BaCO3 [C2/c, No. 15] by r2SCAN → calculated direct gap Eg^dir 5.27 eV